{"formula": "4H-SiC", "sg": "P63mc", "case": "F on C's site next to interstitial O, 4H polytype, charge 0, Cs symmetry", "xc": "PBEsol at r2SCAN's lattice", "average O–Si bond length (2 bonds of the defect O, 96-site supercell, single k-point) [Å]": 1.654, "average F–Si bond length (2 bonds of the defect F, 96-site supercell, single k-point) [Å]": 1.779}
{"formula": "cubic diamond (carbon)", "case": "Be–vacancy pair (Be_C–V_C), in its lowest form at each charge", "xc": "HSEsol", "Ω_rel for q = -1 with EF at the valence-band maximum [Å³]": 0.6, "relaxation volume in charge state -1 with the Fermi level at the conduction band minimum [Å³]": -0.2, "(dE_f/dε_∥)_min over orientations, (001) biaxial strain, tension positive, q = -1, EF = E_VBM [meV/%]": -44, "(dE_f/dε_∥)_max over orientations, (001) biaxial strain, tension positive, q = -1, EF = E_VBM [meV/%]": -8, "minimum ∂E_form/∂ε over orientations, uniaxial tension along [110] with lateral relaxation, charge state -1, Fermi level at Ev [meV/%]": -136, "maximum strain derivative of the defect formation energy over orientations, uniaxial tension along [110], charge state -1, Fermi level at the VBM [meV/%]": 92}
{"formula": "H-covered GaN(0001)", "case": "reaction SiH2Cl2(g) + H* → SiH2Cl* + HCl(g) (exchange with a surface group; the molecule's Cl atom bonds to the surface group's H atom, and the rest of the molecule stays on the surface) at a surface Ga atom, H on three top atoms in four, 1.05 nm² cell", "xc": "rev-vdW-DF2//r2SCAN+rVV10", "remark": "not checked against measurements", "Ea from an intermediate [eV]": 0.99, "energy of the transition state above the separated reactants [eV]": 0.24, "Ea,rev (from an intermediate) [eV]": 0.60, "overall barrier height, largest energy difference between any state and a later, higher one, counting desorption [eV]": 1.42}
{"formula": "YAG (YAG)", "case": "substitutional Sr impurity at the Y site", "xc": "DD-RSH-CAM", "remark": "a charge may not be stable; the carriers may be the host's own; the host's gap may be too wide; this method missed its lab check", "(+1/0) charge transition level above the VBM [eV]": 2.05, "(+1/0) charge transition level below the CBM [eV]": 6.03}
{"formula": "θ-Al2O3", "sg": "C2/m", "case": "Mg on Al's site, charge +1, spin 1, on the Al site with 6 O at a mean 1.93 Å, about Cs symmetry, nucleus: O with 3 Al at 1.76 to 1.90 Å, 2.95 Å from the atom with the most spin, mean of 2 alike", "xc": "r2SCAN on HSE06 geometries", "remark": "in a test radical the isotropic part was over 25% off the all-electron value", "isotropic part of the ¹⁷O hyperfine tensor [MHz]": -4.80, "¹⁷O anisotropic hfi parameter (A∥ − a)/2 [MHz]": -4.89}
{"formula": "amorphous oxide with a metal composition of In:Ga:Zn = 3:2:1", "case": "O atom (bonded to 1 In and 2 Ga; 3.71 Å from the defect) at interstitial H (charge -1; as H on metal; nearest metals Zn at 1.7 Å, In at 1.8 Å, In at 2.6 Å, In at 3.3 Å and Ga at 3.7 Å)", "xc": "r²SCAN", "remark": "not checked against measurements; a learned potential made the glass; usually not the lowest form at this charge; without the cell's charged background, about 0.2 eV higher per unit of positive charge; with the core hole its sign may differ", "O 1s binding energy shift in the initial-state approximation, relative to the O mean in the pristine film [eV]": -0.58, "defect-induced initial-state shift in the O 1s binding energy of the same atom [eV]": -0.76}
{"formula": "diamond-cubic Ge", "sg": "Fd-3m", "case": "Er on Ge's site, charge +1, Er relaxed off the site", "xc": "r2SCAN + T-matrix", "remark": "not checked against measurements; rough, as its electronic state depends on the k-points; sensitive to a small gap between the defect's levels; its structure depends on the supercell's size", "lowest phonon resonance frequency (sharp or broad resonance) in the scattering phase shifts [THz]": 1.1}
{"formula": "Zr-site Pd in amorphous Ru50Zr50", "case": "mean over sites", "xc": "RPBE on r2SCAN geometries", "remark": "not checked against measurements; a learned potential made the glass; only 1 site gave a value", "substitution energy relative to bulk Pd and bulk Zr [eV]": 0.96}
{"formula": "monoclinic hafnia", "sg": "P2_1/c", "case": "F–La complex (F_O–La_Hf), in its lowest form at each charge", "xc": "DD-r2SCAN", "remark": "the supercell may bias an open shell's anisotropy; not checked against measurements", "strain derivative of the defect formation energy, dE_f/dε, for biaxial tension in the (001) plane, q = +1, EF at the VBM [meV/%]": -207, "strain sensitivity of the charged-state formation energy at the VBM, q = +1, uniaxial tensile stress along [100], signed per unit tensile strain [meV/%]": -14}
{"formula": "pristine TiN(100)", "case": "C atom (in CH3; bonded to 3 H, and to Ti of the surface) of the adsorbed product of the step AlMe2(OiPr) → AlMe(OiPr)* + Me*, coverage 0.86 per nm²", "xc": "r2SCAN on r2SCAN+rVV10 geometries", "remark": "the program warned about the relaxation's electronic state; the product may have lower forms; the hole is probably overscreened in this small cell", "Bader charge on C in the core-hole state, including the charge of the hole [e]": -1.19, "Bader electrons gained by the adsorbate upon core-hole creation (overestimates the charge transfer)": 0.49}
{"formula": "the reaction Cu(dmap)2* → Cu(CH3N(CH3)CH2C(CH3)O)(dmap)* + H* on Al-terminated θ-CuAl2(001) precovered with 21.9 Cu per nm²", "case": "1.83 nm² cell, dmap: 1-dimethylamino-2-propoxide", "xc": "optB88-vdW//rev-vdW-DF2", "remark": "the same calculation in rev-vdW-DF2 missed its lab check on clean surfaces' barriers; the layer has a lower arrangement that the search missed; the barrier may be far too high, as the path may not begin at the reactant's lowest pose; the surface itself rearranges; the layer rearranges into a lower form than its reference; the layer is metastable; the clean surface was searched harder than the layer", "TS energy shift, covered minus clean surface, gas-referenced [eV]": 0.52}
{"formula": "W(110)/a-Al2O3/W(110) MIM structure with 6.2 added oxygen atoms per nm²", "case": "O atom (bonded to 2 Al at 1.84 to 1.88 Å and 2 W at 2.14 to 2.23 Å; 2.8 Å from the defect's centre; 1.7 Å into the amorphous Al2O3 from the electrode's outer plane) at H on O's site (1.5 Å into the amorphous Al2O3 from the electrode's outer plane) in a stack", "xc": "LAK ΔSCF on r2SCAN geometries", "remark": "atoms' shifts narrowly missed their lab check; one small model of the interface; the stack has a lower, rebuilt form; includes a wider rearrangement of the stack; atoms move off their sites; the oxide's binding energies are probably too high", "O 1s XPS peak position in binding energy (EF = 0, calibrated to one measured peak) [eV]": 531.42}
{"formula": "gas-phase ligand exchange MoO2(acac)2 + Al(CH3)3 → MoO2(acac)(CH3) + Al(acac)(CH3)2", "case": "acac: acetylacetonate", "xc": "r2SCAN-D4//ωB97X-D3(BJ)", "remark": "not checked against measurements", "reaction enthalpy ΔHr (298 K) [kJ/mol]": -125.5}
{"formula": "amorphous ternary oxide containing gallium and zinc in a mole ratio of 5 to 1", "case": "O atom (bonded to 2 Ga and 1 Zn; 3.70 Å from the defect) at interstitial H (charge -1; as a hydroxyl; nearest metals Ga at 2.4 Å, Zn at 2.5 Å, Zn at 2.5 Å, Ga at 2.6 Å and Ga at 2.7 Å)", "xc": "r²SCAN", "remark": "such values missed their lab check; a learned potential made the glass; metals trap two of the electrons; includes a lasting rearrangement of the glass", "¹⁷O C_Q [MHz]": 5.10, "asymmetry parameter of the nuclear quadrupole interaction": 0.51}
{"formula": "InAl3P4", "sg": "P-43m", "case": "Pb on Al's site, an ordered alloy, in the growth that favours it most, with chemical potentials relative to the elements of -0.04 eV for Pb and -1.44 eV for Al", "xc": "r2SCAN with HSE06 band edges", "remark": "not checked against measurements", "energy of formation for net charge +1 with the electron chemical potential at the VBM [eV]": -0.34, "energy of formation for net charge -1 with the electron chemical potential at the VBM [eV]": 3.43}
{"formula": "a-HfO2/1L-WSe2 heterostructure", "case": "O atom (bonded to 3 Hf at 1.99 to 2.17 Å; 0.2 Å from the defect's centre; 6.2 Å into the amorphous HfO2 from the interface) at an O vacancy (charge +2; 6.4 Å into the amorphous HfO2 from the interface) in a stack", "xc": "r2SCAN ΔSCF on HSE06+D3(BJ) geometries", "remark": "atoms' shifts narrowly missed their lab check; one small model of the interface; includes a wider rearrangement of the stack; an unsure alignment; atoms move off their sites; the defect has rebonded away from its first site", "O 1s CLS vs. mean BE inside defect-free a-HfO2 [eV]": 0.70}
{"formula": "the aqueous cleavage of the Ge-Ge bond of GeH(GeH3)(OH)-GeH3 (a cluster model of germanium) by OH⁻ with N(CH3)4⁺", "case": "3 further explicit waters, etchant at 1 mol/L, its parts already together, associative path", "xc": "PBE0-D3(BJ)/SMD//B3LYP-D4", "remark": "this method missed its lab check; ωB97M-V's barriers for Ge and SiGe are far above those from measured etch rates", "free energy of activation ΔG_act (25 °C, max. rise from reactants or any prior minimum) [kJ/mol]": 66.3, "common logarithm of the transition-state theory (TST) rate per bond per second with 1 molar pre-associated etchant at 25 °C": 1.2}
{"formula": "rutile GeO2", "sg": "P42/mnm", "case": "Ga on Ge's site, charge 0, spin 1/2, about Cs symmetry, nucleus: Ga with 6 O at 1.88 to 2.06 Å, part of the defect, 2.06 Å from the atom with the most spin", "xc": "PBEsol on HSE06 geometries", "remark": "the isotropic part lacks core polarization", "A_iso(⁶⁹Ga) [MHz]": -28.7, "dipolar hyperfine coupling T(⁶⁹Ga) (A∥ = A_iso + 2T) [MHz]": -0.32}
{"formula": "N on O's site near the interface of amorphous Al2O3 on β-Ga2O3(-201)", "case": "1.1 Å into the β-Ga2O3 from interface 1", "xc": "HSE06", "remark": "one site in one model; this method missed its lab check", "ε(+1/0) above the β-Ga2O3 valence band maximum [eV]": 1.60, "ε(0/-1) above the β-Ga2O3 valence band maximum [eV]": 2.96}
{"formula": "amorphous Si3N4 with 4.3 NH2 and 4.3 NH per nm²", "case": "etch step (*N)SiF3 + HF(g) + HF(g) → *NH + HF(g) + SiF4(g) (HF breaking the last Si-N back bond, with a second HF as the proton's relay; once the site has reacted with 2 HF), at the Si that starts bonded to F at 1.57, F at 1.58, F at 1.59 and N at 1.68 Å, whose 1.68 Å bond breaks, 1.16 nm² cell", "xc": "r2SCAN+rVV10", "remark": "not checked against measurements; its edge-sharing tetrahedra may be unusually reactive; one patch of a glass that a learned potential made; one site of one small amorphous model; the reference surface relaxed to a lower form; the surface is metastable, as it has a lower form", "ΔE (separated reactants → separated products) [eV]": -0.47}
{"formula": "amorphous ternary oxide containing gallium and zinc in a mole ratio of 2 to 1", "case": "Ga atom (neighbours O at 1.83, 1.84 and 1.87 Å; nearest metal Ga at 2.71 Å; 1.72 Å from the defect) with the most spin in its sphere at an O vacancy (charge +1; the missing O was bonded to 2 Ga and 1 Zn; nearest metals Ga at 1.7 Å, Ga at 1.7 Å, Zn at 2.1 Å, Zn at 3.6 Å and Zn at 3.8 Å)", "xc": "r²SCAN", "remark": "not checked against measurements; a learned potential made the glass; this method's Ga and In couplings were 30 to 70% too small in two measured radicals; the isotropic part lacks core polarization; this form is never the stable one in HSE06", "isotropic hyperfine parameter for ⁶⁹Ga [MHz]": 1193, "principal hyperfine parameter Aii(⁶⁹Ga), smallest by absolute value [MHz]": 1134, "gallium-69 principal hyperfine parameter A of intermediate magnitude [MHz]": 1137, "principal ⁶⁹Ga hyperfine coupling constant of largest magnitude [MHz]": 1309}
{"formula": "amorphous ternary oxide containing indium and gallium in a mole ratio of 1 to 2", "case": "H atom (neighbours Ga at 1.72 Å (which has 4 O), In at 2.01 Å (5 O); nearest O at 2.52 and 2.53 Å) at an O vacancy holding one H (charge +1; as H on metal; the missing O was bonded to 1 In and 2 Ga; nearest metals Ga at 1.9 Å, In at 2.3 Å, Ga at 2.5 Å, Ga at 2.8 Å and Ga at 3.5 Å)", "xc": "LAK on r2SCAN geometries", "remark": "such values missed their lab check, which had only other elements; a learned potential made the glass", "electric quadrupole coupling constant C_Q of the ²H nucleus [MHz]": 0.056, "asymmetry parameter of the nuclear quadrupole interaction": 0.22}
{"formula": "anatase TiO2", "sg": "I41/amd", "case": "Al on Ti's site next to N on O's site, charge +1, spin 1/2, about Cs symmetry, nucleus: O with 1 Al at 1.89 Å and 2 Ti at 1.90 to 1.96 Å, 2.66 Å from the atom with the most spin, mean of 2 alike", "xc": "HSE06", "Np↑ − Np↓ in the atom's PAW sphere [electrons]": 0.008}
{"formula": "interstitial H in amorphous In-Sn-Zn-O with an In:Sn:Zn atomic ratio of 3:1:2", "case": "mean over sites", "xc": "HSE06", "remark": "a learned potential made the glass; not checked against measurements; some of its traps are shallow in r2SCAN, and may ionise in a larger cell", "energy of a hydroxyl with two nearby trapped electrons relative to the hydride in charge state -1 [eV]": -0.62}
{"formula": "wurtzite aluminum nitride", "sg": "P6_3mc", "case": "Sc–Ti complex (Sc_Al–Ti_Al), charge -1, spin 1, about Cs symmetry, nucleus: Al with 4 N at 1.85 to 1.92 Å, 3.27 Å from the atom with the most spin, mean of 2 alike", "xc": "HSE06", "quadrupole coupling constant CQ(²⁷Al) [MHz]": -4.80, "nuclear quadrupole coupling asymmetry η": 0.65, "spin density integrated over the atom's Voronoi cell [electrons]": 0.005, "Ns↑ − Ns↓ in the atom's PAW sphere [electrons]": 0.001, "Np↑ − Np↓ in the atom's PAW sphere [electrons]": 0.001, "integrated d spin density inside the atomic PAW sphere [electrons]": 0.001}
{"formula": "tungsten diselenide", "case": "W recoil, 2H polytype, bonded to 6 Se, 150-atom cell at 0 K, at r2SCAN+rVV10's lattice, kicked about 3° off the line of one of its bonds, towards that neighbour, 3° from pointing at a bonded neighbour, 131° from the c axis, on a line that passes 0.1 Å from the Se atom 2.5 Å ahead, one trajectory after a recoil of 17.2 eV", "xc": "r2SCAN molecular dynamics", "recoil atom displacement after 92.72 fs [Å]": 1.52, "recoil atom displacement after 141.89 fs [Å]": 1.64, "recoil atom displacement after 209.39 fs [Å]": 1.34, "recoil atom displacement after 314.12 fs [Å]": 0.33, "recoil atom displacement after 469.79 fs [Å]": 0.59, "recoil atom displacement after 709.79 fs [Å]": 0.22}
{"formula": "Ta_Al in NiAl(100) (Al-terminated, top-plane site)", "xc": "r2SCAN+rVV10 on rescaled rev-vdW-DF2 geometries", "remark": "the same calculation in rev-vdW-DF2 missed its lab check on pure metals", "ΔE_seg (this site minus the equivalent site at 5.7 Å depth) [eV]": 0.00}
{"formula": "the reaction Ni(CH3)Cl* → NiCl* + CH3* on Ni(111)", "xc": "r2SCAN+rVV10//rev-vdW-DF2", "remark": "the same calculation in rev-vdW-DF2 missed its lab check", "activation energy (Ea) relative to the adsorbed reactant state [eV]": 0.35}
{"formula": "hafnon (hafnium silicate)", "case": "substitutional Nb impurity at the Si site", "xc": "HSE06", "remark": "less sure for a partly filled d or f shell; an unsure finite-size correction; the carriers may be the host's own; a charge may not be stable; the host's gap may be too narrow; this method missed its lab check", "(−4/−5) charge transition level above the VBM [eV]": 6.93, "(−4/−5) charge transition level below the CBM [eV]": 0.32}
{"formula": "Al8SbAs7", "sg": "F-43m", "case": "K on Al's site, an ordered alloy, on the 16e site with 4 As neighbours at a mean 2.48 Å", "xc": "HSE06", "remark": "a less sure level", "(0/−1) charge transition level above the VBM [eV]": 0.57, "(0/−1) charge transition level below the CBM [eV]": 1.09}
{"formula": "clean Ru(0001)", "case": "band of the symmetric C-H stretch of CH3 bonded to Ga (2 modes per cell) at the reacting site after the step GaMe3 → GaMe2* + Me*, 1.0 nm² cell", "xc": "rev-vdW-DF2", "remark": "not checked against measurements; the product may have lower forms", "IIR per cell (E ⊥ surface) [km/mol]": 12}
{"formula": "isolated Al adatom at a close-packed step edge of Au(100)", "xc": "PBEsol", "remark": "the same calculation in r2SCAN+rVV10 missed its lab check on barriers", "upper-terrace diffusion barrier (hopping) [eV]": 1.009, "diffusion barrier for hopping along the lower step edge [eV]": 0.679, "barrier for adatom descent by rolling over the step edge, from the upper-edge site [eV]": 1.068, "Ehrlich–Schwöbel barrier via hopping (saddle-point energy at the step minus that on the terrace) [eV]": 0.119, "downhill exchange barrier at the step, from the upper edge [eV]": 0.364, "EES (exchange), descent saddle relative to terrace saddle [eV]": -0.585}